Simulation summary

- LiInO2 (space group P-6m2): PBEsol0 theoretical smallest direct gap 2.937 eV